r2SCAN meta-GGA predicts that the tetragonal TaAl$_2$Si (111) surface [I4/mmm] has a surface energy of 1.16 J/m2.